DFT results

When Cu3VTeS3 in R3m is calculated with DFT-r2SCAN, the electron density of states mass is 4.4 m_e, the effective density of conduction states at 300 K is 2.4e+20 per cm³, the distance to the next conduction band is 0.00 eV, the hole mass is 0.74 m_e, the hole density of states mass is 1.1 m_e and the effective density of valence states at 300 K is 2.9e+19 per cm³.
When RbNaTl2I4 in P2/m, No. 10 is calculated with r2SCAN+rVV10, the electron density of states mass is 0.52 m_e, the effective density of conduction states at 300 K is 9.5e+18 per cm³, the distance to the next conduction band is 0.37 eV, the hole mass is 1.1 m_e, the hole density of states mass is 1.0 m_e and the effective density of valence states at 300 K is 2.7e+19 per cm³.
We ran r2SCAN+rVV10 on Ba8Bi4H2O in I4/mmm, No. 139 and found that its electron density of states mass is 0.33 m_e, its effective density of conduction states at 300 K is 4.8e+18 per cm³, its distance to the next conduction band is 0.05 eV, its hole mass is 0.40 m_e, its hole density of states mass is 1.0 m_e and its effective density of valence states at 300 K is 2.6e+19 per cm³.
We ran r2SCAN+U on AlCrW2O8 in P2/c, No. 13 and found that its electron density of states mass is 5.5 m_e, its effective density of conduction states at 300 K is 3.2e+20 per cm³, its distance to the next conduction band of its spin is 0.13 eV, its hole mass is 16 m_e, its hole density of states mass is 9.4 m_e and its effective density of valence states at 300 K is 7.2e+20 per cm³.
When C14H18CuIN4S2 in C2/c, No. 15 is calculated with r2SCAN+rVV10, the electron density of states mass is 12 m_e, the effective density of conduction states at 300 K is 1.1e+21 per cm³, the distance to the next conduction band is 0.00 eV, the hole density of states mass is 24 m_e, the effective density of valence states at 300 K is 3e+21 per cm³ and the distance to the next valence band is 0.00 eV.
We ran r2SCAN+rVV10 on BaAlPbH in P3m1, No. 156 and found that its electron density of states mass is 0.17 m_e, its effective density of conduction states at 300 K is 1.7e+18 per cm³, its distance to the next conduction band is 0.80 eV, its hole mass is 0.19 m_e, its hole density of states mass is 0.40 m_e and its effective density of valence states at 300 K is 6.4e+18 per cm³.
We ran DFT-r2SCAN on Er3Ga5O12 in Ia-3d and found that its electron density of states mass is 0.33 m_e, its effective density of conduction states at 300 K is 4.8e+18 per cm³, its distance to the next conduction band is 1.33 eV, its hole mass is 5.5 m_e, its hole density of states mass is 12 m_e and its effective density of valence states at 300 K is 9.9e+20 per cm³.
When K3Y2CrSe6 in C2/m, No. 12 is calculated with r2SCAN+rVV10, the electron density of states mass is 3.4 m_e, the effective density of conduction states at 300 K is 1.6e+20 per cm³, the distance to the next conduction band of its spin is 0.00 eV, the distance to the conduction bottom of the other spin is 0.57 eV, the hole mass is 0.88 m_e and the hole density of states mass is 1.0 m_e.